Computed values

Kr + Sb system (two neutral atoms in free space), lowest electronic state found, unrestricted calculation
functional: scalar-relativistic CCSD(T)
remark: unlike r2SCAN's
net number of unpaired spins (0.4 Å apart): 1
net number of unpaired spins (0.5 Å apart): 3
net number of unpaired spins (0.6 Å apart): 3
net number of unpaired spins (0.7 Å apart): 1

Ti + Br system (two neutral atoms in free space), lowest electronic state found, unrestricted calculation
functional: scalar-relativistic PBE0
remark: unlike r2SCAN's
net number of unpaired spins (1.2 Å apart): 3